DFT results

* Ba2ZnTeO6 (No. 225): r2SCAN D_calc 6.92 g cm⁻³, energy above the convex hull of competing phases -42 meV/atom, cohesion energy 4.69 eV/atom
* La2PdAs2 (P63/mmc): r2SCAN D_calc 6.98 g cm⁻³, energy above the convex hull of competing phases 1 meV/atom, cohesion energy 5.11 eV/atom, electronic DOS g(EF) 0.12 per eV per atom
* AgPI2F6 (P2/m): r2SCAN D_calc 4.09 g cm⁻³, energy above the convex hull of competing phases 0 meV/atom, cohesion energy 3.36 eV/atom
* BiIr2SbS2 (No. 4): r²SCAN+rVV10 D_calc 11.33 g cm⁻³, energy above the convex hull of competing phases 17 meV/atom, cohesion energy 4.91 eV/atom
* RbNa2NiF6 (No. 2): r²SCAN+U D_calc 3.76 g cm⁻³, energy above the convex hull of competing phases 20 meV/atom
* CuTa3Se6 (No. 189): r2SCAN D_calc 7.46 g cm⁻³, energy above the convex hull of competing phases 78 meV/atom, cohesion energy 5.06 eV/atom, electronic DOS g(EF) 0.45 per eV per atom
* SrTiSiO5 (C2/c): r2SCAN D_calc 4.15 g cm⁻³, energy above the convex hull of competing phases 4 meV/atom, cohesion energy 6.47 eV/atom
* Na3GdO2(O2) (No. 194): r2SCAN D_calc 4.58 g cm⁻³, energy above the convex hull of competing phases 34 meV/atom, cohesion energy 4.37 eV/atom